Crystal	Case	Theory	Remark	Workfunction [eV]
ordered Hf$_{0.5}$Zr$_{0.5}$Se$_{5}$	2D slab, +0.5% in-plane biaxial strain	vdW-DF-cx	-	5.10
NbO$_{2}$ (niobium(IV) oxide)	2D slab	LDA	-	7.33
TaMoS4	sheet, +0.5% uniaxial strain in its plane, at right angles to a shortest lattice vector	PBE+SOC	-	5.94
ordered NbMoS$_{2.5}$Se$_{1.5}$	2D slab, +1% in-plane biaxial strain	PBE	-	5.77
HfTi3Se6S2	sheet	r2SCAN	-	5.44
HfSn3Se8	sheet	PBEsol	-	5.80
AlTaSe$_{2}$Te$_{2}$	2D slab	PBEsol	doubtful	4.82
TiVPbS$_{6}$	2D slab	revPBE	-	5.87
ZrTe5	sheet, +2.4% biaxial strain in its plane	TPSS	doubtful	4.57
FeNbSe$_{4}$	2D slab	PBEsol	-	4.74
SnSSe	sheet, on the lattice of WSSe	HSE06	doubtful: this k-mesh is coarse for a metal	5.62
TaWSe$_{4}$	2D slab, +0.75% in-plane biaxial strain	r2SCAN	-	5.45